First-principles data

Task: estimate the PET-OMat-S (machine-learned potential) result for kesterite Ag2ZnSnTe4.
Answer: bulk modulus 38 GPa

Q: What does optB88-vdW give for cubic In1 Nb6 Sn1 in Pm-3, cubic (+1% uniaxial deformation along [001])?
A: The density of states within about 0.2 eV of the Fermi level is 1.491 states/eV per atom.

Q: What does SCAN give for tetragonal Br1 La1 O2 Pb1 in I4mm, tetragonal?
A: The calculated band gap is 3.29 eV.

Task: estimate the DFT-r2SCAN result for LaFe2Si in R-3m.
Answer: lowest optical phonon at the zone centre (negative if imaginary) 74.68 cm⁻¹

Task: estimate the DFT (LDA) result for orthorhombic Pt5 Ru1 in Cmmm, orthorhombic.
Answer: density of states within about 0.2 eV of the Fermi level 1.581 states/eV per atom

Task: estimate the DFT-HSE06 result for tetragonal Ag1 In1 Se4 Zn2 in I-42m, tetragonal (under biaxial strain of -3% in the (001) plane).
Answer: calculated band gap 1.42 eV

Q: What does DFT-r2SCAN give for KTlSi in P-6m2?
A: The density is 4.679 g/cm³, the mean distance to the nearest neighbour is 2.996 Å, the lattice constant a is 4.516 Å, the lattice constant c is 5.456 Å and the mean distance from the Tl site to its 3 nearest neighbours is 2.607 Å.

Task: estimate the DFT-PBEsol result for rhombohedral Bi1 K1 Se2 in R3m, rhombohedral (6 GPa).
Answer: static dielectric constant 23.1

Q: What does DFT-r2SCAN give for tetragonal Au1 Ca1 Ga6 in P4/mmm, tetragonal?
A: The formation energy is -0.35 eV/atom.

Q: What does r²SCAN+rVV10+SOC give for monoclinic C1 Ge3 Pb2 in Cm, monoclinic?
A: The calculated band gap is 0.00 eV.

Task: estimate the TPSS result for TiSn in P6/mmm (remark: doubtful).
Answer: volume 22.3 Å³/atom

Q: What does LAK give for TaMoN2 in Cmc21 (remark: doubtful: it includes the strain energy of another functional's geometry)?
A: The formation energy is -0.78 eV/atom.

Task: estimate the DFT-r2SCAN result for tetragonal Ag3 Ge1 S4 in I-42m, tetragonal.
Answer: volume 22.4 Å³/atom

Task: estimate the DFT (LDA) result for tetragonal Ba1 Ca1 N2 Sb2 in P-4m2, tetragonal.
Answer: calculated band gap 0.00 eV

Task: estimate the DFT-PBEsol result for cubic K1 Na1 Sn1 Sr1 in F-43m, cubic.
Answer: elastic constant C44 15.39 GPa, Poisson's ratio (Hill average) 0.231, longitudinal speed of sound in a polycrystal 3.303 km/s, transverse speed of sound in a polycrystal 1.953 km/s and elastic Debye temperature 201.9 K

Q: What does PET-OMat-S (machine-learned potential) give for rhombohedral Hf1 Mo4 in R-3m, rhombohedral?
A: The lowest optical phonon at the zone centre (negative if imaginary) is 159.9 cm⁻¹.

Task: estimate the DFT-PBEsol result for CsAuZrF6 in C2.
Answer: mean electron effective mass 0.98 m_e

Task: estimate the HISS result for rhombohedral B4 In1 P5 in R3m, rhombohedral.
Answer: calculated band gap 0.00 eV

Q: What does DFT-r2SCAN give for ReB2-type RuB2 (+2% uniaxial deformation along [0001]) (remark: doubtful)?
A: The energy relative to the unstrained cell is 8.322 meV/atom.

Q: What does DFT-r2SCAN give for tetragonal Li1 Rh2 Zr1 in P4/mmm, tetragonal?
A: The volume is 14.9 Å³/atom.

Task: estimate the DFT-PBEsol result for CaLaYAg in P4mm.
Answer: bulk modulus 34 GPa

Task: estimate the PET-MAD-S 1.6 (machine-learned potential) result for hexagonal Ga3 Rh2 Y1 in P6/mmm, hexagonal.
Answer: volume 16.7 Å³/atom

Task: estimate the PET-OMAD-S (machine-learned potential) result for trigonal N5 Nb2 Ti2 V1 in P3m1, trigonal.
Answer: volume 9.8 Å³/atom

Task: estimate the DFT-PBEsol result for full-Heusler Co2FeAl (-3% (001) biaxial strain, out-of-plane dimension fixed).
Answer: lowest optical phonon at the zone centre (negative if imaginary) 272.2 cm⁻¹

Q: What does GW (G0W0 from r²SCAN) give for tetragonal Ge1 O4 Si1 in I41md, tetragonal (+2% uniaxial deformation along [110])?
A: The calculated smallest direct gap is 6.029 eV.

Task: estimate the DFT-r2SCAN result for orthorhombic O8 Pb2 Si1 Sn1 in Immm, orthorhombic.
Answer: hole mass (harmonic mean over directions) 1.620 m_e

Q: What does DFT (LDA) give for trigonal S1 Se2 Sn2 Te1 in P3m1, trigonal?
A: The density of states within about 0.2 eV of the Fermi level is 0.273 states/eV per atom.

Q: What does PET-OMAD-S (machine-learned potential) give for monoclinic Au1 Na1 S2 in C2/m, monoclinic?
A: The volume is 22.2 Å³/atom.

Q: What does DFT (LDA) give for trigonal Cl6 Mo1 in P-31m, trigonal (1.5 GPa)?
A: The volume is 20.7 Å³/atom.

Q: What does DFT-PBEsol give for monoclinic K4 Pd1 Pt1 S4 in Cm, monoclinic?
A: The bulk modulus is 37 GPa.

Q: What does rVV10 give for ZrGeS3Te in P3m1?
A: The elastic constant C33 is 41.41 GPa, the elastic constant C44 is 7.41 GPa and the Poisson's ratio (Hill average) is 0.313.

Task: estimate the optPBE-vdW result for hexagonal K1 Li1 Se1 in P-6m2, hexagonal.
Answer: elastic constant C33 40.57 GPa, elastic constant C44 10.98 GPa, Poisson's ratio (Hill average) 0.226, longitudinal speed of sound in a polycrystal 4.132 km/s, transverse speed of sound in a polycrystal 2.459 km/s and elastic Debye temperature 272.1 K